Computed values

HfS2 (P-3m1) with Re on 11.1% of the Hf sites (1.7×10²¹ cm⁻³), bulk layered crystal, periodic array of neutral dopants, at the undoped r2SCAN+rVV10 lattice, no spin-orbit coupling; HSE06 on r2SCAN+rVV10 geometries (remark: not checked against measurements); atom-projected weight of Re at the conduction band edge E_C: 20 %; conduction band edge spin splitting (minority minus majority): -0.415 eV